First-principles data

| Compound | Symmetry | Theory | Result |
|---|---|---|---|
| MgNZr2 | R3m, #160 | r²SCAN | resistivity ρ at 300 K 32.3 μΩ-cm |
| Zr2InC | R3m | AM05 | ΔE_f -0.75 eV atom⁻¹ |
| BiCs3O9Ta2 | P-3m1, #164 | MACE-MPA-0 (machine-learned potential) | elastic modulus C44 53.78 GPa; VRH Poisson's ratio 0.102; longitudinal acoustic velocity (polycrystalline average) 4.085 km/s; v_t (polycrystal) 2.720 km/s; Debye temperature from elastic constants 351.6 K |
| AlMgNi2 | P4/mmm, #123 | MACE-MPA-0 (machine-learned potential) | lowest optical phonon frequency at Γ (imaginary shown as negative) 142.8 1/cm |